Simulation summary

formula & symmetry & method & remark & highest-frequency Γ mode without LO–TO splitting [cm⁻¹] \\
\hline
OF2 & I41/amd & r²SCAN+D3(BJ) & without LO-TO splitting & 1017 \\